DFT results

O vacancy in the vicinity of the a-HfO₂/a-La₂O₃ interface (1.2 Å into the amorphous HfO2 from interface 2, at a site bonded to 3 Hf + 1 La) was studied in HSE06 hybrid DFT (remark: one site in one model; shallow levels aren't counted; a lower structure may be missing), where its stable charge state at the VBM of amorphous La₂O₃ equals 2 e and its stable charge state at the CBM of amorphous La₂O₃ equals 0.00 e.